DFT results

## KSr2BiF8 (space group I4/mmm, no. 139)
DFT (r2SCAN) results
net magnetization: 0.00 μB per atom

## BaPd2Zn2(110) slab (space group Fddd, no. 70)
DFT (r2SCAN) results
vacuum work function: 2.96 eV

## Mg3AuGa3 (space group C2/m, no. 12)
DFT (r2SCAN) results
shear modulus G: 22 GPa
Young's modulus E: 58 GPa

## ScZrOs2 (space group Fm-3m)
DFT (r2SCAN) results
calculated density: 12.67 g cm⁻³
E_compound − E_competing phases: 6 meV atom⁻¹
atomization energy per atom: 7.04 eV atom⁻¹
DOS at the Fermi level: 0.49 per eV per atom

## LiCo2Ga (space group I4/mmm, no. 139)
DFT (r2SCAN) results
shear modulus G: 68 GPa
Young's modulus E: 172 GPa

## Cs2PSe5 (space group P-1)
r2SCAN+rVV10 results
calculated density: 4.15 g cm⁻³
E_compound − E_competing phases: 1 meV atom⁻¹
atomization energy per atom: 3.11 eV atom⁻¹

## Ca2TaMoO6 (space group P21/c, no. 14)
r2SCAN+U+rVV10 results
net magnetization: 0.00 μB per atom

## Hf2CuSi4(170) slab (space group Cmcm, no. 63)
DFT-PBEsol results
surface energy σ: 1.94 J m-2

## Ca2TiO4 (space group P4122, no. 91)
hybrid DFT (HSE06) results
formation energy per atom: -3.16 eV atom⁻¹

## hcp Cu(20-21) slab
r2SCAN+rVV10 results
vacuum work function: 4.73 eV
lab value: Cu (Fm-3m): work function = 4.4 eV (solid, thermionic emission)

## YMn2B6 (space group Immm)
DFT (r2SCAN) results
calculated density: 5.34 g cm⁻³
E_compound − E_competing phases: 5 meV atom⁻¹
atomization energy per atom: 5.87 eV atom⁻¹
DOS at the Fermi level: 0.19 per eV per atom

## Sr3Ir2O9(01-12) slab (space group R-3c, no. 167)
learned potential, on a structure that it relaxed and DFT didn't results
MLIP adsorption energy of O (MLIP-relaxed structure, no DFT relaxation): 3.23 eV
MLIP adsorption energy of Cl (MLIP-relaxed structure, no DFT relaxation): 0.78 eV
MLIP-predicted adsorption energy difference (O minus Cl) at the MLIP-optimized geometry without DFT reoptimization: 2.45 eV